We ran DFT-r2SCAN on the RbBS₂ (011̄2) surface (space group R3̄c, No. 167) and found that its surface energy is 0.19 J/m².
When the V₃K₂O₈ fresnoite (100) surface is calculated with r2SCAN+U, the surface energy is 0.67 J/m².